Calculated properties

Within PBEsol, a neutral missing hafnium atom in orthorhombic HZO (space group #59) (48-atom supercell) is found to have a theoretical widest gap in the density of states around EF of 3.811 eV and a theoretical ε(lowest unoccupied) − ε(highest occupied) of 0.000 eV. tetragonal HfZr₃O₈ (space group #111) was studied in HSE06@PBE, where its theoretical widest gap in the density of states around EF equals 6.173 eV and its theoretical ε(lowest unoccupied) − ε(highest occupied) equals 6.173 eV. Within HSE06@PBE, C substituting for N (next to 2 Ge) in NaLiGe2Si2N6 (space group Cm) (8.33% C) is found to have a theoretical widest gap in the density of states around EF of 2.119 eV, a theoretical ε(lowest unoccupied) − ε(highest occupied) of 2.113 eV, a total spin magnetic moment of the cell of 1 Bohr magnetons and a largest on-site spin moment of 0.232 Bohr magnetons. A substitutional tin impurity at the germanium site in tetragonal GeSiO₄ (space group #113) (1-in-4 replacement) was studied in PBE+D3(BJ), where its theoretical widest gap in the density of states around EF equals 2.819 eV and its theoretical ε(lowest unoccupied) − ε(highest occupied) equals 2.819 eV. Within mBJ, O substituting for N (next to 3 Sc and 3 Y) in Y3Sc4N7 (space group C2/m) (14.3% O) is found to have a theoretical widest gap in the density of states around EF of 1.210 eV and a theoretical ε(lowest unoccupied) − ε(highest occupied) of 0.000 eV. A substitutional phosphorus impurity at the sulfur site (site 1 of 3) in hexagonal La₃AgSiS₇ (space group #173) (7.14% P doping) was studied in r²SCAN, where its theoretical widest gap in the density of states around EF equals 1.704 eV and its theoretical ε(lowest unoccupied) − ε(highest occupied) equals 0.000 eV. Neutral antisite selenium on the sulfur sublattice (site 5 of 5) in triclinic W₄S₅Se₃ (space group #1) (24-atom supercell) was studied in GFN1-xTB (tight binding), where its theoretical widest gap in the density of states around EF equals 1.534 eV and its theoretical ε(lowest unoccupied) − ε(highest occupied) equals 1.534 eV. monoclinic Ge₃Si₁₁ (space group #8) was studied in HSE06 (remark: doubtful: the k-points may have missed a band edge, or a crossing of bands), where its theoretical widest gap in the density of states around EF equals 1.211 eV and its theoretical ε(lowest unoccupied) − ε(highest occupied) equals 1.211 eV.